DFT results

Crystal & Symmetry & Case & Method & Remark & Result \\
\hline
gallium aluminum nitride Ga$_{3}$Al$_{2}$N$_{5}$ & R3m & - & r²SCAN & - & hole effective mass (harmonic mean over directions) 0.578 m_0 \\
MgTe & F-43m & - & GGA-PBE & - & Poisson's ratio (Voigt–Reuss–Hill average) 0.337; longitudinal sound speed in the polycrystalline material 3.723 km/s; shear sound speed (polycrystalline) 1.847 km/s; Debye temperature from elastic constants 189.7 K \\
tetragonal perovskite lead(II) titanate & - & -3.6% biaxial strain parallel to (110) & LDA & - & theoretical E$_{g}$ (direct) 2.662 eV \\
magnesium zinc sulfide Mg$_{3}$ZnS$_{4}$ & Cm & - & GGA-PBEsol & - & theoretical E$_{g}$ 2.77 eV \\
AlAs$_{2}$In$_{3}$P$_{2}$ & Pm & - & GGA-PBEsol & - & mean distance between the aluminum site and the 4 closest atoms 2.454 Å \\
orthorhombic nickel monosilicide & Pnma & P = 2.5 GPa & TPSS & - & near-Fermi-level density of states (DOS, window half-width ≈ 0.2 eV) 0.247 states/eV per atom \\
hafnium platinum sulfide HfPtS$_{4}$ & C2/m & - & PBE+D3(BJ) & - & E$_{form}$ -0.98 eV atom⁻¹ \\
monoclinic zinc tungsten oxide & - & uniaxial strain ∥ [100]: +1.5%, transverse dimensions constant & GLLB-SC & - & theoretical E$_{g}$ 4.75 eV \\
4H-carborundum & - & P63mc before relaxation & r²SCAN & doubtful: it includes the strain energy of another functional's geometry & total-energy difference E − E_R3m 0.20 meV atom⁻¹ \\
Pb$_{5}$S$_{3}$Se$_{2}$ & R$\bar{3}$m & +3% biaxial strain parallel to (0001) & RPBE & - & E$_{strain}$ 11.49 meV atom⁻¹; average in-plane stress (σ$_{xx}$ + σ$_{yy}$)/2 (tensile > 0) 2.064 GPa \\
copper tin oxide CuSn$_{3}$O$_{4}$ & P4mm & +1.6% biaxial strain parallel to (001) & r2SCAN+rVV10 & - & near-Fermi-level density of states (DOS, window half-width ≈ 0.2 eV) 0.208 states/eV per atom \\
Cu2InAlO4 & P2/m & -1.6% biaxial strain in the (001) plane & MACE-MPA-0 (machine-learned potential) & - & E$_{strain}$ 5.094 meV atom⁻¹; average in-plane stress (σ$_{xx}$ + σ$_{yy}$)/2 (tensile > 0) -4.260 GPa \\
strontium nickel cobalt oxide Sr$_{2}$NiCoO$_{6}$ & P4/mmm & - & GGA-PBEsol & - & cell volume per atom 10.8 Å3/atom \\
barium metaantimonate & P$\bar{3}$1m & - & HSE06@PBE & - & theoretical E$_{g}$ 4.72 eV \\
TaNb2P3 & Amm2 & - & SevenNet-l3i5 (machine-learned potential) & without LO-TO splitting & ω$_{max}$(Γ) 369 1/cm \\
titanium nickel silicide Ti$_{7}$NiSi$_{8}$ & Pm & -0.75% biaxial strain parallel to (001) & GGA-PBEsol & - & longest Ni–neighbour distance in the first coordination sphere 2.480 Å; ε$_{zz}$ (z normal to the (001) plane) 0.650 % \\